DFT results

Crystal & Space group & Case & Method & Remark & Result \\
\hline
monoclinic zirconium oxide & - & substitutional Mn impurity at the Zr site, net spin moment: 4 μB for charge -1, 5 μB for charge -2 & HSE & other motions may carry the capture; the host also self-traps holes; such barriers missed their lab check, and real ones can be far lower & Marcus-theory energy barrier to hole capture, initial charge -2 0.25 eV \\
diamond (carbon) & - & substitutional W impurity, net magnetization 1 μB (q = -1), 0 μB (q = -2), metastable geometry for q = -1 & HSE & such barriers missed their lab check, and real ones can be far lower & Marcus activation energy for electron capture by the defect in charge state -1 1.95 eV \\
Si (elemental silicon) & - & substitutional Au impurity adjacent to a substitutional N impurity, net spin moment: 2 μB for charge 0, 1 μB for charge -1 & HSE & the spin is unsure; such barriers missed their lab check, and real ones can be far lower & Marcus activation energy for electron capture by the defect in charge state 0 0.10 eV; Marcus-theory energy barrier to hole capture, initial charge -1 0.53 eV \\
beta-trisilicon tetranitride & - & substitutional Tc impurity at the Si site, net spin moment: 0 μB for charge -1, 1 μB for charge -2 & r²SCAN & the carrier changes its orbital on the way; such barriers missed their lab check, and real ones can be far lower & Marcus activation energy for electron capture by the defect in charge state -1 0.00 eV \\
beta-gallia & - & substitutional C impurity at the O site adjacent to a missing O atom, first O site 4-coordinate by Ga, mean 2.01 Å, second O site 3-coordinate by Ga, mean 1.87 Å, spin-only moments 1 μB (charge +3) and 0 μB (charge +2) & r²SCAN & one charge is never the lowest (negative U); the pair isn't bound at some charges; from an extrapolated curve; such barriers missed their lab check, and real ones can be far lower & Marcus activation energy for electron capture by the defect in charge state +3 0.53 eV \\
CdTe (cadmium(II) telluride) & - & substitutional Pd impurity at the Cd site, net spin moment: 3 μB for charge +1, 2 μB for charge 0 & HSE & such barriers missed their lab check, and real ones can be far lower & Marcus activation energy for electron capture by the defect in charge state +1 1.73 eV; E$_{b}$,p (classical, CC diagram, q = 0 before capture) 0.00 eV; Marcus-theory energy barrier to hole capture, initial charge 0 0.00 eV \\
zinc-blende ZnS & F-43m & vacancy of S, net spin 0 μB at charge 0 and 1 μB at charge -1 & HSE & from an extrapolated curve; such barriers missed their lab check, and real ones can be far lower & Marcus activation energy for electron capture by the defect in charge state 0 0.08 eV; Marcus-theory energy barrier to hole capture, initial charge -1 1.75 eV \\
rutile TiO2 & P42/mnm & vacancy of Ti, net spin 1 μB at charge -3 and 0 μB at charge -4 & DD-r²SCAN & one charge is never the lowest (negative U); depends on the cell's size; from an extrapolated curve; such barriers missed their lab check, and real ones can be far lower & Marcus activation energy for electron capture by the defect in charge state -3 0.46 eV \\